At the DFT-PBEsol level, InGa3N4 [P3m1] (-3% uniaxial strain along [0001], other dimensions held) shows an electron band mass of 0.13 m₀. At the GLLB-SC level, NbO₈TaY₂ [P2] (at a pressure of 8 GPa) (remark: doubtful: the k-points may have missed a band edge, or a crossing of bands) shows an electron band mass of 4.59 m₀. According to TPSS, MoSSe [P63mc] has an electron band mass of 0.53 m₀. According to DFT (r2SCAN), anatase O₂Ti has an electron band mass of 0.63 m₀. Measurements on O2Ti (I41/amd) find an electron mass of 1 m_e (anatase, approximate). According to DFT-PBEsol, AlBP₂ [P3m1] ((0001) plane strained biaxially by +1%) has an electron band mass of 0.40 m₀. At the DFT-PBE level, Mg₃O₄Zn [Pm3̄m] ([001], [110] shear strain component = +1.5%) shows an electron band mass of 0.26 m₀. At the DFT-PBE level, MgS₅Zn₄ [I4̄m2] shows an electron band mass of 0.19 m₀. According to DFT-PBEsol, AlNbO₆Sr₂ [P4/mmm] (-0.75% strain applied along the [100] axis) (remark: doubtful) has an electron band mass of 0.39 m₀. According to DFT-PBEsol, O₂Si [Fd3̄m] (+2.4% strain applied along the [001] axis) has an electron band mass of 0.59 m₀. When O2Si (amorphous) is measured, the electron mass is 0.5 m_e (film, tunnelling effective mass, thermally grown thin oxide, Fowler-Nordheim tunnelling). According to DFT-PBEsol, AlGa₂InO₆ [R3] has an electron band mass of 0.25 m₀. According to DFT (r2SCAN), GeO₈Si₃ [P2/m] has an electron band mass of 0.49 m₀. According to DFT-PBEsol, Cs₂F₂GaH₄Li [C2/m] (-2% strain applied along the [001] axis) has an electron band mass of 0.59 m₀. At the rev-vdW-DF2 level, h-BN [P63/mmc] (-3% uniaxial strain along [11-20]) shows an electron band mass of 0.52 m₀. At the PW91 level, LaFeLu2O6 [Amm2] (remark: doubtful) shows an electron band mass of 4.36 m₀. At the DFT-PBEsol level, GeN₄Sn₂ [P2₁/m] ([100], [010] shear strain component = +3.6%) shows an electron band mass of 0.13 m₀. At the DFT (r2SCAN) level, Ge₃O₈Si [P2/m] (at a pressure of 10 GPa) shows an electron band mass of 0.34 m₀. At the DFT-PBEsol level, normal spinel Ga₂MnO₄ (+1.5% strain applied along the [110] axis) shows an electron band mass of 0.26 m₀. According to DFT-PBEsol, Mg3CdZn2O6 [Cm] (+1.5% uniaxial strain along [010]) (remark: doubtful: the differences between the cells may be largely numerical noise or rounding) has an electron band mass of 0.25 m₀. At the GLLB-SC level, C₃GeSi₂ [P6₃mc] ((112̄0) plane strained biaxially by -0.8%) shows an electron band mass of 0.46 m₀. At the DFT-PBE level, Al₃N₂P [Cmc2₁] (-3% strain applied along the [001] axis) shows an electron band mass of 0.37 m₀. According to DFT-PBE, BaO₆SrZr₂ [P4/mmm] has an electron band mass of 0.49 m₀. According to DFT-PBEsol, Cs3Rb2Br2I3 [I4/mmm] (+2.4% uniaxial strain along [001], other dimensions held) has an electron band mass of 0.36 m₀. According to GLLB-SC, SnSi4Ge5 [I-4] (remark: doubtful) has an electron band mass of 0.27 m₀. According to DFT-PBEsol, Mg2HfZrO6 [P4/mmm] has an electron band mass of 0.24 m₀.